Simulation summary

r2SCAN+rVV10 gives a vdW trilayer of MoSe2 (AbA, bottom), WSe2 (BaB, middle) and MoSe2 (AbA, top) (registry given bottom first, anions in caps, strained to a shared lattice constant a) (remark: not checked against measurements) a share of the conduction band minimum on layer 2 from the bottom of 0.00 % and a share of the conduction band minimum on layer 3 from the bottom of 50 %.
rev-vdW-DF2 with spin-orbit coupling gives a 3-layer stack of InSe in AbbA BccB AbbA stacking (sites labeled bottom to top, uppercase for anions and lowercase for cations) (remark: not checked against measurements) a share of the conduction band minimum on layer 2 from the bottom of 37 % and a share of the conduction band minimum on layer 3 from the bottom of 32 %.